amorphous Si3N4 (NH2: 4.3 nm⁻², NH: 4.3 nm⁻²), surface Si atom (bonded to 3 N, and to N of the adsorbate; 1.3 Å below the adsorbate-free surface's top heavy atom) beside intact adsorbed Hf(NMe2)4, surface concentration Γ = 0.86 nm⁻²
functional: r2SCAN ΔSCF on r2SCAN+rVV10 geometries
remark: its lab check passed, but had no case like this; one small patch, and a learned potential made the glass; the surface is metastable, as it has a lower form; a bond of the surface opens
Si 2p3/2 binding energy (referenced to the vacuum level of the adsorbate-free surface, calibrated to one measured line): 106.04 eV
Si 2p3/2 CLS relative to the substrate component: 0.80 eV
initial-state contribution to the Si 2p3/2 core-level shift relative to the substrate peak: 0.74 eV
final-state (screening) contribution to the Si 2p3/2 binding energy shift from the substrate line: 0.06 eV

atomic Cl adsorbed on Sc/Si-terminated ScSi(010) (axes c < a < b)
functional: detailed balance with unit sticking on optB88-vdW//rev-vdW-DF2
remark: the same calculation in rev-vdW-DF2 missed its lab check on binding energies; the program warned about an electronic state
desorption rate constant at 200 °C, log10(k/s⁻¹): -37.3
desorption rate constant at 300 °C, log10(k/s⁻¹): -28.3
desorption rate constant at 400 °C, log10(k/s⁻¹): -22.0

clean NiSi(010) slab (Miller indices referred to the Pnma cell with b shortest), C atom (bonded to 3 H and N; one of 2 alike) of intact adsorbed SiMe3(NMe2), surface concentration Γ = 0.89 nm⁻²
functional: PBEsol ΔSCF on r2SCAN+rVV10 geometries
remark: its lab check passed, but had no case like this; the thin slab distorts; the surface is metastable, as it has a lower form
binding energy of the C 1s photoemission line (zero at the Fermi level, calibrated using one measured line): 285.85 eV

amorphous phase of Al2O3, reaction Al-O + HF → Al-F + H-O of one molecule with one Al-O bond, single 1.85 Å bond picked for low TS energy, attacked Al 5-fold coordinated by O, leaving O 3-fold coordinated by Al with its other bonds at 92° and 145° to this one
functional: PBE0-D3(BJ) on r2SCAN+rVV10 geometries
remark: a learned potential made the glass
calculated E_LUMO − E_HOMO at Γ for the starting cell without the molecule: 6.40 eV
calculated reactant-state energy gap of the cell at the Gamma point (molecule alongside): 6.45 eV

multilayer WS2 (N = 4 layers) in AbA/BcB/CaC/AbA registry, stacking listed bottom to top, anions in uppercase, symmetric dual-gate doping, electronic temperature 300 K, fixed atomic positions
functional: rev-vdW-DF2 with spin-orbit coupling
remark: not checked against measurements
carrier density in layer 3 from the bottom normalized to the total of 1×10¹³ electrons/cm²: 0.22
carrier density in layer 4 from the bottom normalized to the total of 1×10¹³ electrons/cm²: 0.08
carrier density in layer 1 from the bottom normalized to the total of 3×10¹³ electrons/cm²: 0.34
carrier density in layer 2 from the bottom normalized to the total of 3×10¹³ electrons/cm²: 0.28
carrier density in layer 3 from the bottom normalized to the total of 3×10¹³ electrons/cm²: 0.22
carrier density in layer 4 from the bottom normalized to the total of 3×10¹³ electrons/cm²: 0.16

reaction Zn(iPr-amd)(C2H5)* → Zn(C2H5)* + iPr-amd* on Co(0001), iPr-amd: N,N'-diisopropylacetamidinate
functional: harmonic transition-state theory on optB88-vdW//rev-vdW-DF2
remark: the same calculation in rev-vdW-DF2 missed its lab check on barriers
base-10 logarithm of the forward reaction rate constant in s⁻¹ at 200 °C: 10.4
base-10 logarithm of the forward reaction rate constant in s⁻¹ at 300 °C: 10.7
base-10 logarithm of the forward reaction rate constant in s⁻¹ at 400 °C: 10.8
log10 of the backward rate constant in site⁻¹ s⁻¹ at 300 °C and unit coverages: 7.0
log10 of the reactive sticking coefficient at 300 °C: 0.0

alpha-quartz silica (P3221), (C(O)–Mg(Si)) defect complex, charge 0, spin 1, about C1 symmetry, nucleus: O with 2 Si at 1.61 to 1.62 Å, 2.84 Å from the atom with the most spin
functional: r2SCAN on HSE06 geometries
remark: the ground state is unsure; in a test radical the isotropic part was over 25% off the all-electron value
a_iso(¹⁷O): -7.68 MHz
¹⁷O anisotropic hfi parameter (A∥ − a)/2: -3.27 MHz

the reactant complex of the gas-phase reaction HfCl4 + SiF(OSiH3)3 → HfCl3F + SiCl(OSiH3)3, singlet; second reactant: a molecular model of a fluoride; surface modeled: silica
functional: r2SCAN-D4//ωB97X-D3(BJ)
remark: not checked against measurements
H_rel (298 K, separated reactants as zero): -42.9 kJ/mol